Simulation summary

r2SCAN+rVV10 predicts that O3 adsorbed at the bare (100) facet of TiC (coverage 0.82 per nm², intact) (remark: at best metastable, as a reacted form is lower in r2SCAN+rVV10) has a shortest bond from adsorbate O to surface Ti of 1.95 Å and a largest change in O-O bond length on adsorption of 0.116 Å.